Calculated properties

| Compound | Space group | System | Method | Remark | Result |
|---|---|---|---|---|---|
| ZnAsP | R3m | - | GGA-PBEsol | - | formation energy 0.14 eV per atom |
| MnNi2Pd2Cu3 | P4/mmm | 2 + 2 superlattice | PET-OMat-S (machine-learned potential) | not the ground state | elastic constant C44 97.90 GPa; Poisson's ratio (Hill average) 0.335; longitudinal speed of sound in a polycrystal 4.744 km/s; transverse speed of sound in a polycrystal 2.362 km/s; elastic Debye temperature 338.8 K |
| ordered Mg0.5Zn0.5CN2 | R-3m | (1,1) superlattice | PET-OMAD-S (machine-learned potential) | - | bulk modulus 111 GPa |
| purple plague (Al2Au) | - | - | DFT-LDA | - | density of states within about 0.4 eV of the Fermi level 0.299 states/eV per atom |
| intermetallic Mo4Co2CuNi | Pmm2 | (1,1) superlattice | HSE06 hybrid DFT | - | density of states within about 0.4 eV of the Fermi level 0.570 states/eV per atom |
| VCrGaC | P-3m1 | - | PET-OMat-S (machine-learned potential) | - | formation energy -0.36 eV per atom |
| rubidium platinum selenide Rb2Pt3Se4 | Fmmm | - | GGA-PBEsol | - | hole mass (harmonic mean over directions) 0.648 m_e; highest zone-centre vibration of the computed cell 237.7 cm⁻¹ |
| titanium tin phosphide Ti2SnP | P6_3/mmc | - | GGA-PBEsol | - | volume 17.5 Å³ per atom |